Computed values

crystal, symmetry, case, theory, remark, result
m-zirconium(IV) oxide, -, "F-Hf pair (FO–HfZr), charge 0, spin 1/2, on the O site with 3 Zr at a mean 2.09 Å, about C1 symmetry, nucleus: Zr with 7 O at 2.09 to 2.28 Å, 3.37 Å from the atom with the most spin", PBEsol on HSE06 geometries, -, Voronoi spin population of the atom 0.112 electrons
hafnium(IV) oxide, No. 29, "Al-Y pair (AlHf–YHf), charge -1, spin 1/2, about C1 symmetry, nucleus: Hf with 7 O at 2.06 to 2.22 Å, 3.58 Å from the atom with the most spin", hybrid DFT (HSE06), this charge is never the stable one; the electron may be partly the host's own, Voronoi spin population of the atom -0.002 electrons; Nd↑ − Nd↓ in the atom's PAW sphere -0.001 electrons